Calculated properties

Q: What does DD-r²SCAN give for a C substitutional on O complexed with a Ta substitutional on Hf in m-hafnium dioxide (most stable geometry for each charge state) (remark: not checked against measurements)?
A: The relaxation volume (charge state -2, electron reservoir at the VBM) is 8.4 Å³ and the trace of the relaxation volume tensor for q = -2, E_F at the CBM is 5.9 Å³.